Simulation summary

At the SCAN+rVV10 level, Te$_{\mathrm{W}}$ in 2H-tungsten disulphide (1 in 8) (remark: doubtful: it includes the strain energy of another functional's geometry) shows a substitution energy E$_{sub}$ of 6.17 eV.
According to r²SCAN, Cl$_{\mathrm{P}}$ in black elemental phosphorus (1 in 24) (remark: doubtful: it includes the strain energy of another functional's geometry) has a substitution energy E$_{sub}$ of 2.02 eV.
At the r²SCAN level, Ge$_{\mathrm{Ga}}$ in CGa$_2$Mo$_2$ in #194 (1 in 16) shows a substitution energy E$_{sub}$ of 0.05 eV.
According to PBEsol, In$_{\mathrm{Mg}}$ in MgSn$_2$ in #155 (1 in 8) has a substitution energy E$_{sub}$ of 0.16 eV.
According to LDA, C substituting for Se (3-fold site) in laitakarite (Bi4Se3) in R-3m (1 in 12) (remark: doubtful: it includes the strain energy of another functional's geometry) has a substitution energy E$_{sub}$ of 4.85 eV.
At the PBEsol level, Co$_{\mathrm{Ti}}$ in L12 titanium trialuminide (1 in 8) shows a substitution energy E$_{sub}$ of 1.14 eV.
According to r²SCAN, In$_{\mathrm{Tl}}$ in F$_6$PdTl$_2$ in #164 (1 in 6) has a substitution energy E$_{sub}$ of 0.37 eV.
According to PET-OMat-S (machine-learned potential), Zn$_{\mathrm{Fe}}$ in Fe$_3$Mg$_2$P in #166 (1 in 12) (remark: not the ground state) has a substitution energy E$_{sub}$ of 0.01 eV.
According to PBEsol, P$_{\mathrm{N}}$ in ZnTiN$_2$ (zinc titanium nitride) in #122 (1 in 16) has a substitution energy E$_{sub}$ of 2.09 eV.
At the r2SCAN+rVV10 level, Mn substituting for Sc (site 2 of 2) in Sc2PbHfO6 in R3 (1 in 8) shows a substitution energy E$_{sub}$ of 5.07 eV.
According to r²SCAN, Zn$_{\mathrm{Al}}$ in AlCu$_2$Se$_4$Tl in #82 (1 in 4) has a substitution energy E$_{sub}$ of 0.90 eV.
According to N12, Te$_{\mathrm{Ge}}$ in scheelite zirconium orthogermanate (1 in 4) has a substitution energy E$_{sub}$ of 3.67 eV.
At the r²SCAN level, Pb substituting for Ba (12-fold site) in BaHf2O5 in C2/m (1 in 6) shows a substitution energy E$_{sub}$ of 4.54 eV.
According to PET-OMat-S (machine-learned potential), Nb$_{\mathrm{Hf}}$ in Ag$_2$Cs$_2$HfSe$_4$ in #21 (1 in 4) has a substitution energy E$_{sub}$ of 1.84 eV.
At the r²SCAN level, Li$_{\mathrm{Pd}}$ (site 3 of 3) in Au$_2$CuPd$_5$ in #55 (1 in 20) shows a substitution energy E$_{sub}$ of -1.06 eV.
According to BEEF-vdW, In$_{\mathrm{Ga}}$ in Al$_3$GaN$_2$P$_2$ in #156 (1 in 4) (remark: doubtful: it includes the strain energy of another functional's geometry) has a substitution energy E$_{sub}$ of 0.56 eV.